Computed values

CsTaSBr4 in C2, wavelength: 589
functional: HSE06 with independent particles, at long wavelengths
n(0) (HSE06, IPA): 1.97
Δn(ω→0) (IPA on HSE06 bands): 0.072

MnTi2S6 in P-3m1, wavelength: 155
functional: HSE06 with independent particles, at long wavelengths
n(0) (HSE06, IPA): 3.35
Δn(ω→0) (IPA on HSE06 bands): 0.787

fluorite calcium fluoride, wavelength: 589
functional: HSE06 with independent particles, at long wavelengths
n(0) (HSE06, IPA): 1.45
Δn(ω→0) (IPA on HSE06 bands): 0.000
expt.: refractive index 1.43 (typical value); CaF2 (Fm-3m): size of the birefringence 0.0025 (evaporated film, from columnar microstructure, optic axis normal to film)